crystal & space group & functional & remark & result \\
\hline
Hf2Ta3NbC4 & C2 & DFT-r2SCAN & - & DOS near E$_F$ (about ±0.4 eV) 0.300 states/eV per atom; highest Gamma-point phonon wavenumber of the calculated cell 702.7 1/cm; formation energy referenced to the Immm phases of HfNb$_2$C$_2$ and HfTa$_2$C$_2$ -1.305 meV per atom \\
ordered Zr$_{0.5}$Ti$_{1.5}$FeAl$_3$ & R3m & DFT-PBEsol & - & DOS near E$_F$ (about ±0.4 eV) 1.033 states/eV per atom; degree of spin polarisation around E$_F$ -6.60 %; highest Gamma-point phonon wavenumber of the calculated cell 530.0 1/cm; max. atomic spin moment m$_s$ 1.454 μ_B; formation energy referenced to the R$\bar{3}$m phases of Zr$_2$FeAl$_3$ and Ti$_2$FeAl$_3$ 5.845 meV per atom \\
InSb & P4/nmm & DFT (LDA) & - & DOS near E$_F$ (about ±0.4 eV) 0.351 states/eV per atom \\
Fe$_2$As$_2$O$_7$ & C2/m & WC & - & DOS near E$_F$ (about ±0.4 eV) 0.479 states/eV per atom; degree of spin polarisation around E$_F$ -96.46 %; max. atomic spin moment m$_s$ 3.551 μ_B \\
Y$_2$Co$_2$Ga & Immm & WC & - & DOS near E$_F$ (about ±0.4 eV) 0.911 states/eV per atom \\
ordered PtAl$_{0.5}$Ga$_{0.5}$Ge & P$\bar{4}$m2 & AM05 & doubtful & DOS near E$_F$ (about ±0.4 eV) 0.348 states/eV per atom \\
Ti$_6$Nb$_3$Ni$_2$Pd & Cmmm & WC & - & DOS near E$_F$ (about ±0.4 eV) 1.115 states/eV per atom \\
Ti$_4$AlSb & P$\bar{1}$ & HISS & - & DOS near E$_F$ (about ±0.4 eV) 0.558 states/eV per atom \\